{"formula": "ZrRhSi", "sg": "Pnma", "xc": "r2SCAN", "average interband ε₂ between 800 and 2500 nm": 25}
{"formula": "tetragonal Ga2GeSb", "sg": "I-42d", "xc": "r²SCAN+rVV10", "average interband ε₂ between 800 and 2500 nm": 6.9}
{"formula": "hexagonal Hf3Fe2In3 intermetallic", "sg": "P-62m", "xc": "r2SCAN", "average interband ε₂ between 800 and 2500 nm": 37}
{"formula": "tetragonal yttrium copper antimonide (YCuSb2)", "sg": "P4/nmm", "xc": "r2SCAN", "average interband ε₂ between 800 and 2500 nm": 17}
{"formula": "tetragonal Ba2PdAu intermetallic", "sg": "P4/mmm", "xc": "r2SCAN", "average interband ε₂ between 800 and 2500 nm": 5.2}
{"formula": "hexagonal Ta5Si3B", "sg": "P63/mcm", "xc": "r2SCAN", "average interband ε₂ between 800 and 2500 nm": 47}
{"formula": "hexagonal titanium niobium aluminum carbide (TiNbAlC)", "sg": "P63mc", "xc": "r2SCAN", "average interband ε₂ between 800 and 2500 nm": 28}
{"formula": "rhombohedral MgNbNi2Sn2 intermetallic", "sg": "R3m", "xc": "r2SCAN", "average interband ε₂ between 800 and 2500 nm": 16}
{"formula": "monoclinic Ni4Ge3Si", "sg": "P21/m", "xc": "r2SCAN", "average interband ε₂ between 800 and 2500 nm": 20}
{"formula": "IrPdSb", "sg": "P21/m", "xc": "r2SCAN", "average interband ε₂ between 800 and 2500 nm": 26}
{"formula": "MgNi2As2", "sg": "C2/m", "xc": "r2SCAN", "average interband ε₂ between 800 and 2500 nm": 24}
{"formula": "tetragonal HfTiMoRh intermetallic", "sg": "P4mm", "xc": "r2SCAN", "average interband ε₂ between 800 and 2500 nm": 51}